First-principles data

HSE06@PBE run on aluminium nitride, [1-100], [0001] shear strain component = +3.38% finished: calculated energy gap = 5.49 eV; vs experiment: unstrained AlN (P63mc): band gap = 6.1 eV